Computed values

HISS predicts that RbLi2YCl6 (R-3) has a calculated Eg^dir of 7.497 eV and a directionally averaged hole effective mass (harmonic mean) of 1.585 m0.
HISS+SOC predicts that the (100) Cu2InAlTe4 surface (I-4) (9.1 Å thick) has a calculated Eg^dir of 1.897 eV.
HISS+SOC predicts that a two-dimensional crystal of Hf2S3Se (Pm) (2-layer) has a calculated Eg^dir of 2.000 eV and a directionally averaged hole effective mass (harmonic mean) of 0.242 m0.
hybrid DFT (HSE06) gives the (001) K4InBr5 surface (I4/m) (9.8 Å thick) a calculated Eg^dir of 3.995 eV.
HSE12s predicts that the (010) surface of Cs2Cu2SSe (Amm2) (5.4 Å film) has a calculated Eg^dir of 2.335 eV.
hybrid DFT (HSE06) gives Pb4Se3Te (Imm2) a calculated Eg^dir of 0.435 eV.
hybrid DFT (HSE06) predicts that the (001) alpha-silver metavanadate surface (10.6 Å thick) has a calculated Eg^dir of 3.390 eV.
hybrid DFT (HSE06) predicts that calcium squarate (I4_1/amd) has a calculated Eg^dir of 5.600 eV.
HSE06@PBE gives a sheet of stibnite Sb2S3 (Pnma) (1 layer) a calculated Eg^dir of 2.135 eV. In experiments on bulk Sb2S3 (Pnma), the smallest direct gap is 1.72 eV (single crystal, direct, optical absorption).
DFT (LDA) predicts that K2SCl6 (C2/m) has a calculated Eg^dir of 2.228 eV.
r2SCAN+D4 predicts that the (11-20) surface of In4P3As (R3m) (8.4 Å film) has a calculated Eg^dir of 1.504 eV.
hybrid DFT (HSE06) gives the (11-20) CsLi2BiBr6 surface (R-3) (3.5 Å thick) a calculated Eg^dir of 2.080 eV.